| Compound | Case | Theory | Remark | Result |
|---|---|---|---|---|
| isolated slab with 8 metal-atom layers built from bulk ferroelectric Pca21 Hf0.5Zr0.5O2 in the (011) orientation | polar axis c, Hf and Zr in alternate planes, with 4 H2O taken up on each face and 1 × (H⁺ taken off on the positive face and H⁺ added on the negative face) per 37 Å² cell | LDA on r2SCAN+rVV10 geometries | not checked against measurements | surface energy per unit area (mean of both faces, relative to the crystal and free H2O at 0 K) -0.99 J/m2; energy above the monoclinic bulk (space group P21/c), with H2O referenced to the free molecule at 0 K -247.2 meV per cation; polymorph energy of the bulk from which the slab was cut, measured from the monoclinic (P21/c) bulk 43.3 meV per cation |
| 2H-WS2 (P63/mmc) with Nb on 4.17% of the W sites (7.7×10²⁰ cm⁻³) | bulk layered crystal, periodic array of neutral dopants, at the undoped r2SCAN+rVV10 lattice, no spin-orbit coupling | LAK on r2SCAN+rVV10 geometries | not checked against measurements | Fermi level position below the VBM in a rigid-band model of the undoped host with the same number of holes 0.437 eV; DOS at the Fermi level in the rigid-band approximation (undoped host, same hole density) 3e+21 per eV per cm³ |